Simulation summary

## subsurface N interstitial in CoSi(100) (Co/Si termination), 1.3 N atoms/nm², lowest-energy site 2.15–4.3 Å below the surface
RPBE on rescaled rev-vdW-DF2 geometries results
remark: the same calculation in rev-vdW-DF2 missed its lab check on pure metals
relative energy vs. surface N: 2.38 eV

## non-crystalline In-Zn oxide of metal composition In:Zn = 1:1, hydroxyl's H at interstitial H (charge -1; with two electrons trapped on metals)
r²SCAN results
remark: such values missed their lab check, which had only other elements; a learned potential made the glass; most sites may ionize in a larger cell; some sites aren't minima in HSE06; most sites include a lasting rearrangement of the glass; most sites are probably less stable than at charge +1
⟨abs(C_Q)⟩ of ²H over 7 sites whose O is bonded to 3 In: 0.244 MHz
avg. absolute ²H QCC (C_Q, 3 sites, attached O bonded to 1 In + 2 Zn): 0.249 MHz
⟨abs(C_Q)⟩ of ²H over 4 sites whose O is bonded to 3 Zn: 0.234 MHz